Computed values

Q: What does PET-MAD-S 1.6 (machine-learned potential) give for substitutional Sn on the Sb site (5-fold site) in tetragonal CuTi₂Sb₃ (#115) (1 in every 12 substituted)?
A: The energy of substitution is 0.7 eV.